Simulation summary

DFT (PBEsol) predicts that SrVO3 [P21/m] has a bulk modulus of 83 GPa.
PET-OMat-S (machine-learned potential) predicts that ordered In0.25Ga0.75As0.25Sb0.75 [Amm2] has an elastic Debye temperature of 237.3 K.
WC gives BaMgC2N4 [R-3m] a volume of 15.5 Å³ per atom.
HSE06 hybrid DFT gives Mg3Nb6O11 [P-3m1] ((0001) plane strained biaxially by -2.25%, remaining dimensions unchanged) a computed smallest direct gap of 1.686 eV, an energy relative to the unstrained cell of 19.77 meV/atom and a mean in-plane stress, positive in tension of -12.14 GPa.